DFT results

Within r2SCAN, a neutral Nb-on-V antisite in V2NbTa2C5 in R-3m (40-atom cell) is found to have an average outward displacement of the defect's nearest neighbors of 0.049 Å and a largest displacement of a host atom of 0.081 Å.

Within PBEsol, the point defect Te_Se in orthorhombic perovskite copper selenite (25% Te substitution) is found to have a net spin magnetisation per cell of 3.999 μB and a maximum local spin moment of 0.585 μB.

The point defect Ga_Au in CuAu in Pmma (1/16 substitution) was studied in PBEsol, where its energy of substitution equals -0.31 eV.

A neutral Pt vacancy (next to 2 Mn, 8 Pt and 2 Y) in YMnPt6 in P4/mmm (32-atom cell, from the pure elements) was studied in PBEsol, where its E_form equals 1.82 eV.